Computed values

We ran HSE on MgZn3Sn2SO7 (P1) (far pair) and found that its shortest distance between the two S atoms is 5.231 Å.
When orthorhombic La$_{8}$Sb$_{2}$Se$_{5}$S (Fmmm) (pair in the close arrangement) is calculated with r²SCAN, the shortest distance between the two S atoms is 4.349 Å.
When triclinic Zn$_{3}$Sr$_{4}$SF$_{13}$ (P1) (pair in the far arrangement) is calculated with HSE, the shortest distance between the two S atoms is 4.014 Å.
When triclinic Al$_{28}$In$_{7}$As$_{12}$S$_{2}$Sb$_{21}$ (P1) (intermediate defect pair) is calculated with r²SCAN, the shortest distance between the two S atoms is 7.154 Å.
We ran r²SCAN on YSc6Se7S (P1) (close pair) and found that its shortest distance between the two S atoms is 3.810 Å.
We ran HSE on triclinic Mg$_{2}$Ca$_{7}$SN$_{5}$ (P1) (pair in the far arrangement) and found that its shortest distance between the two S atoms is 4.353 Å.
When triclinic Tl$_{12}$Li$_{3}$S$_{2}$F$_{13}$ (P1) (pair in the close arrangement) is calculated with GGA-PBEsol, the shortest distance between the two S atoms is 2.104 Å.
We ran r²SCAN on Nb7B6S (P-1) (close pair) and found that its shortest distance between the two S atoms is 2.531 Å.
We ran r²SCAN on Ta8Nb2C7S (C2/m) (middle pair) and found that its shortest distance between the two S atoms is 4.606 Å.
When monoclinic AlBa$_{3}$Sb$_{2}$SO$_{8}$ (Cm) (intermediate defect pair) is calculated with r²SCAN, the shortest distance between the two S atoms is 3.768 Å.